Calculated properties

bare Mo(110), reaction Mo(NtBu)2(NMe2)2 → Mo(NtBu)(NMe2)2* + NtBu* (Mo(NtBu)2(NMe2)2 = bis(tert-butylimido)bis(dimethylamido)molybdenum) at a full inhibitor layer of ethanol (bound by EtOH → C2H5O* + ½ H2; 5.9 per nm²), less one molecule per cell,, 1.54 nm² cell, gas at 10 Pa; transition-state theory on optB88-vdW//r²SCAN+rVV10 (remark: not checked against measurements; a higher saddle may lie on the way; a lower path may exist; a product has no bond to the surface, and might desorb; from a constrained structure, not a true saddle; the product can fall back, so it assumes a further step that takes 1 s; the reference layer relaxed to a lower form; with estimated vibrations); log10 of the net rate per site in s⁻¹ at 150 °C, ignoring competing reactions: -44.7; log10 of the net rate per site in s⁻¹ at 250 °C, ignoring competing reactions: -39.9; log10 of the net rate per site in s⁻¹ at 350 °C, ignoring competing reactions: -36.6
bare Ru(0001) surface, reaction [C4H9O3P]H* + HfCp(NMe2)3 → [C4H9O3P]Hf(C5H5)(NMe2)2* + HNMe2 (HfCp(NMe2)3 = (cyclopentadienyl)tris(dimethylamido)hafnium) at a full inhibitor layer of butylphosphonic acid (bound by BuPO3H2 → PC4H10O3* + ½ H2; 5.7 per nm²), less one molecule per cell,, 1.57 nm² cell; r²SCAN+rVV10 (remark: not checked against measurements; a spectator ligand has slipped on or left its metal; the reference layer relaxed to a lower form; the separated products may be too high); reaction energy from the separated reactants to the separated products: 1.53 eV
the Si adatom on Mo/Si-terminated A15 Mo3Si(100), ideal cut, lowest-energy termination; r²SCAN + transition-state theory with r²SCAN vibrations (remark: this method missed its lab check on pure metals' adatoms); log10 of the defect diffusion coefficient in cm²/s at 300 °C along the faster of two orthogonal surface directions: -8.1; decadic logarithm of δD in cm³ s⁻¹ for mass transport by surface diffusion at 100 °C along the faster of two mutually perpendicular surface axes, with the crystal at stoichiometry: -28.0; decadic logarithm of δD in cm³ s⁻¹ for mass transport by surface diffusion at 300 °C along the faster of two mutually perpendicular surface axes, with the crystal at stoichiometry: -21.7; decadic logarithm of δD in cm³ s⁻¹ for mass transport by surface diffusion at 400 °C along the faster of two mutually perpendicular surface axes, with the crystal at stoichiometry: -19.9
α-quartz SiO2 (P3221), Tc on Si's site, charge +2, spin 1/2, about C2 symmetry, nucleus: O with 1 Si at 1.73 Å and 1 Tc at 1.75 Å, 1.75 Å from the atom with the most spin, mean of 2 alike; r²SCAN on HSE06 geometries (remark: in a test radical the isotropic part was over 25% off the all-electron value); isotropic ¹⁷O HFCC: -9.49 MHz; oxygen-17 anisotropic hyperfine constant b, defined by A∥ = a + 2b: -14.2 MHz
monolayer PtS2 on a polar monolayer of α-In2Se3, 2×2 on √3×√3 cells, rotated by 30°, the polar layer strained to fit, the polar layer's dipole away from PtS2, which lies on its sixfold side; HSE06 on r²SCAN+rVV10 geometries (remark: not checked against measurements); valence band maximum relative to the vacuum above (at 0.67 of the way from Γ to M in the supercell's folded zone): -6.858 eV; proportion of the valence-band-edge state localised in layer 1 from the bottom: 34 %; proportion of the valence-band-edge state localised in layer 2 from the bottom: 66 %; conduction band minimum at the supercell Γ point relative to the vacuum level above: -5.464 eV; share of the CBM partial charge density in layer 1 from the bottom: 98 %; share of the CBM partial charge density in layer 2 from the bottom: 2 %
near-interface Ga dangling bond backed by three N, SiO2 on the polar faces of Al0.25Ga0.75N, 0.6 Å into the Al0.25Ga0.75N from interface 1, the metal face, (0001), of Al0.25Ga0.75N against SiO2, total charge 0, reaction: among the atoms of Ga• + HF, a step that breaks O-H and forms O-H; r²SCAN+rVV10 (remark: one path at one site in one model; not checked against measurements); FS energy referenced to the separated reactants, neutral dangling bond and gas-phase HF: -0.73 eV; reaction energy referenced to isolated reactants, with the products fully separated: 0.40 eV
HI on an otherwise clean Ir(111) surface, coverage 0.98 per nm², intact; RPBE (remark: at best metastable, as a reacted form is lower in r2SCAN+rVV10); min. d(I–Ir), adsorbate I to surface Ir: 2.75 Å
Si, interstitial F atom paired with C at a substitutional site, charge -1, Cs but nearly C2v symmetry, local vibrational mode: the 2nd highest of 3; HSE06 at r²SCAN's lattice; harmonic vibrational frequency (64-site supercell, single k-point): 651 cm⁻¹
fluorinated MgO(111), with 13.1 bridging F per nm², band of the antisymmetric Mg-F stretch of F bonded to three Mg (mixed with the motion of the slab's own bonds; 15 modes per cell), 0.9 nm² cell; PBEsol (remark: not checked against measurements); infrared band strength per cell for out-of-plane polarisation: 0.0 km/mol
free-standing (100) film of 8 cation layers cut from body-centred tetragonal (P42/mnm) AlN, indexed on a 5.3 × 5.3 × 3.1 Å cell, bare; r²SCAN+rVV10 (remark: not checked against measurements); average bond length of 3-fold coordinated surface N: 1.79 Å; ⟨q_Bader⟩ of surface N_3c: -2.35 e; average bond length of 4-fold coordinated surface N: 1.88 Å; ⟨q_Bader⟩ of surface N_4c: -2.42 e
HCHO bound to the (001) face of β-Mo2N terminated by both molybdenum and nitrogen; r²SCAN+rVV10//rev-vdW-DF2 (remark: the same calculation in rev-vdW-DF2 missed its lab check on binding energies); adsorption Gibbs free energy ΔG_ads(T, p) at T = 200 °C and p = 10 Pa, harmonic approximation: -1.26 eV; adsorption Gibbs free energy ΔG_ads(T, p) at T = 300 °C and p = 10 Pa, harmonic approximation: -0.99 eV; adsorption Gibbs free energy ΔG_ads(T, p) at T = 400 °C and p = 10 Pa, harmonic approximation: -0.73 eV
clean α-Al2O3(0001), ligand transfer O* + MoF6 → O-MoF5* + F*, which hands F to a top Al atom (originally bonded to 3 O), 1.37 nm² cell; RPBE//r²SCAN+rVV10 (remark: not checked against measurements; other bonds change too); reverse barrier: 1.58 eV
a-InGaZnO4 (6.9 OH/nm²), reaction C3H9OSi* + H* → C3H10OSi at a full inhibitor layer of (dimethylamino)trimethylsilane (bound by SiMe3(NMe2) + H* → SiC3H9* + C2H7N; 3.4 per nm²), 1.16 nm² cell; r²SCAN+rVV10 (remark: one patch of a glass that a learned potential made; the saddle may be that of another motion; the slab has a lower form); Bader charge on the reacting In atom in the transition state: 1.95 e; Bader charge on the reacting Ga atom in the transition state: 1.91 e; Bader charge on the reacting H atom in the transition state: 0.60 e
amorphous Si3N4 with areal densities of 4.3 × 10¹⁴ NH2/cm² and 4.3 × 10¹⁴ NH/cm², C atom (in CO; bonded to O, and to N and Si of the surface) of reacted CO (inserted into a surface Si-N bond), coverage 0.86 per nm²; r²SCAN on r²SCAN+rVV10 geometries (remark: one small patch, and a learned potential made the glass; the surface is metastable, as it has a lower form; other products may be lower; less sure, as electrons probably drifted into a level that the hole pulls down); final-state partial charge on C from Bader analysis, including the charge of the core hole: 0.00 e; extra electrons in the adsorbate's Bader volumes with the core hole relative to the ground state (overestimate of charge transfer): 1.06
amorphous In-Ga mixed oxide with a molar In-to-Ga ratio of 3:1, O atom (neighbours In at 2.11 Å (which has 6 O), In at 2.12 Å (5 O), In at 2.25 Å (5 O), In at 2.26 Å (6 O)), defect-free, quenched sample 1, 1 eV broadening, energy scale calibrated to ZnO's measured peak; r²SCAN with a full core hole (remark: not checked against measurements; a learned potential made the glass); peak absorption cross section at the oxygen K edge (1st peak out of 4): 1.20 Mb; oxygen K-edge photoabsorption cross section at peak 2 of 4: 0.60 Mb; maximum cross-section of the 3rd of 4 peaks in the O K-edge absorption spectrum: 0.61 Mb; O K-edge absorption cross section at the 4th of 4 peaks: 0.37 Mb
amorphous La2Hf2O7 with one added Cu atom, charge +2, Fermi level at mid-gap, mean over cells' lowest sites; PBEsol on r²SCAN geometries (remark: not checked against measurements; a learned potential made the glass); heat of solution relative to bulk Cu: 1.96 eV; solution energy referenced to the isolated Cu atom: -2.12 eV
monoclinic ZrO2 (No. 14), Ge dopant on a Zr site paired with a C dopant on an O site, charge +2, on the O site with 3 Zr at 2.05 to 2.16 Å, atom: C with 2 O at 1.28 to 1.29 Å and 1 Ge at 1.94 Å, part of the defect; PBEsol ΔSCF on r²SCAN geometries (remark: such values missed their lab check; less sure, as charge may have moved towards the hole); C 1s BE shift referenced to the C_i defect with charge +4: -3.12 eV
gas-phase reaction WBr4 + NH3 → WBr3(NH2) + HBr; transition-state theory on PBE0-D3(BJ) (remark: not checked against measurements; the barrier from the reactants' complex may be much higher); log10 of the effective first-order rate constant in s⁻¹ for 100 Pa of coreactant at 200 °C: -2.6; log10 of the effective first-order rate constant in s⁻¹ for 100 Pa of coreactant at 300 °C: -1.5; log10 of the effective first-order rate constant in s⁻¹ for 100 Pa of coreactant at 400 °C: -0.7
pristine Rh(111), N atom (bonded to 2 C and Zr, and to Rh of the surface; one of 3 alike) of intact adsorbed ZrCp(NMe2)3, coverage 1.01 per nm²; PBEsol ΔSCF on r²SCAN+rVV10 geometries (remark: its lab check passed, but had no case like this); N 1s core-level binding energy relative to EF (calibrated against one experimental peak): 398.86 eV
wurtzite Al0.67Sc0.33N with Zn on 4.17% of the cation sites and O on 4.17% of the anion sites, stress-free, one quasi-random Al30Sc16Zn2N46O2 cell; r²SCAN+rVV10; cell volume divided by the number of cation sites: 23.04 Å3; axial ratio: 1.514; mean wurtzite internal parameter u: 0.3993
SiHF3(ads) on CoSi(100) with Co/Si termination; rev-vdW-DF2; minimum bond length from adsorbed-species silicon to surface cobalt: 2.24 Å; minimum bond length from adsorbed-species hydrogen to surface cobalt: 1.51 Å; length of the longest F-Si bond within the adsorbed species: 1.62 Å; d_Si–H of the adsorbed species: 1.86 Å
wurtzite AlN with 8.33% Ca and 8.33% Hf on the cation sublattice, (0001) film at +1% biaxial strain, one quasi-random Al40Ca4Hf4N48 cell, single domain; r2SCAN (remark: not checked against measurements); elastic constant C11: 317 GPa; elastic constant C12: 126 GPa; elastic constant C13: 113 GPa; elastic constant C33: 267 GPa; elastic constant C44: 106 GPa
SiO2/Si(001) (model 2), added O atom (bonded to 1 H at 0.96 Å and 1 Si at 1.65 Å with an angle of 114°; 0.3 Å into the amorphous SiO2 from the interface) at a regular Si-Si bond with added H and OH (charge 0; 0.6 Å into the Si from the interface) in a stack; HSE06 ΔSCF (remark: atoms' shifts narrowly missed their lab check; one small model of the interface); O 1s core-electron binding energy shift (ΔCEBE), zeroed at the interior average of the amorphous SiO2 film without the defect: -0.61 eV
gaseous YCl2(NEtMe), name: dichloro(ethylmethylamido)yttrium; ωB97X-D3(BJ); ZPVE: 3.058 eV
Pd3In (Pm-3m), r2SCAN structure; PBEsol + Boltzmann transport with a constant mean free path (remark: the same calculation in r2SCAN missed its lab check; the mean Hall coefficient's sign depends on the scattering that is assumed); ordinary Hall coefficient for ωcτ ≪ 1 at 295 K (RH < 0 for electrons): 0.916 ×10⁻¹⁰ m³/C
Pd single atom on pristine 1T-phase TiS2 monolayer, free-standing, where it lands; r²SCAN+rVV10; q_Bader(Pd): 0.15 e; site-projected moment of Pd (Hirshfeld scheme): 0.00 μB; M_tot: 0 μB; nearest-neighbour Pd–S distance: 2.29 Å; nearest-neighbour Pd–Ti distance: 2.84 Å
freestanding HfO2 membrane with (010) faces and 6 cation layers, derived from the monoclinic P21/c polymorph, at +1.5% biaxial strain, bare; HSE06 on r²SCAN+rVV10 geometries (remark: not checked against measurements; the k-mesh can miss a band edge); ionisation energy I (mean of top and bottom faces): 8.95 eV; χ (mean of both faces): 3.51 eV; calculated band gap Eg (counting any surface states): 5.45 eV
reaction TiCpCl2* → TiCpCl* + Cl* on Si-terminated C54-TiSi2(111); rev-vdW-DF2 (remark: this method missed its lab check); energy barrier for the surface reaction from the adsorbed initial state: 0.18 eV
180° domain wall on (010) in ferroelectric orthorhombic Pca2_1 Hf0.5Zr0.5O2 with Ce substituted for Hf at the wall, with the tetragonal pattern reversed and the polar layers in register, which is locally Pbca, cations ordered in planes that alternate along c, charge 0, defect at (0, 0, 0) of the non-polar parent's cell, one defect per 53 Å² of wall; r²SCAN+rVV10 (remark: not checked against measurements); defect–wall interaction energy, with attraction counted as positive: 0.018 eV; magnitude of ΔE between the domains on either side of the wall: 0.000 eV
a-InGaZnO (In:Ga:Zn = 2:2:1), O atom (neighbours Ga at 1.88 Å (which has 4 O), Zn at 1.96 Å (4 O), In at 2.06 Å (6 O)), defect-free, quenched sample 4, 1 eV broadening, energy scale calibrated to ZnO's measured peak; r²SCAN with a full core hole (remark: not checked against measurements; a learned potential made the glass); peak absorption cross section at the oxygen K edge (1st peak out of 3): 0.93 Mb; oxygen K-edge photoabsorption cross section at peak 2 of 3: 0.84 Mb; maximum cross-section of the 3rd of 3 peaks in the O K-edge absorption spectrum: 0.37 Mb
amorphous In-Ga-Zn oxide (In:Ga:Zn = 5:1:6), O atom (neighbours Zn at 1.96 Å (which has 4 O), Zn at 1.99 Å (4 O), In at 2.05 Å (5 O); 3.53 Å from the defect) at an O vacancy (charge 0; the missing O was bonded to 2 In and 1 Ga; nearest metals Ga at 1.5 Å, In at 1.8 Å, Zn at 3.2 Å, In at 3.3 Å and Zn at 3.4 Å), 1 eV broadening, energy scale calibrated to ZnO's measured peak; r²SCAN with half a core hole (remark: not checked against measurements; a learned potential made the glass; includes a lasting rearrangement of the glass); peak absorption cross section at the oxygen K edge (1st peak out of 5): 0.94 Mb; oxygen K-edge photoabsorption cross section at peak 2 of 5: 1.02 Mb; maximum cross-section of the 3rd of 5 peaks in the O K-edge absorption spectrum: 0.69 Mb; O K-edge absorption cross section at the 4th of 5 peaks: 0.49 Mb; O K-edge absorption cross section at the 5th of 5 peaks: 0.55 Mb
elementary step CH2OH* → CHOH* + H* at the Al/Co-terminated (110) surface of CoAl; harmonic transition-state theory on rev-vdW-DF2 (remark: this method missed its lab check on barriers); log10(kf/s⁻¹) at 200 °C: 12.2; log10(kf/s⁻¹) at 300 °C: 12.4; log10(kf/s⁻¹) at 400 °C: 12.6; log10 of the reverse rate constant in s⁻¹ at 300 °C, per site at unit coverages: 8.3